Computed values

[HSE12s] Cl2Cs [I4/mmm], (110)-oriented surface, film thickness 10.0 Å: E_vac − E_CBM = 2.70 eV
[r²SCAN] Al2In3N2P3 [Imm2], (010)-oriented surface, film thickness 5.8 Å: E_vac − E_CBM = 4.40 eV
[r²SCAN] F8MgO2V2, neutral Vac_V in a sheet, calculated in a cell of 26 atoms (remark: doubtful): E_vac − E_CBM = 9.14 eV
[HSE] AsGa2In3Sb4 [Imm2], (100)-oriented surface, film thickness 6.7 Å: E_vac − E_CBM = 4.34 eV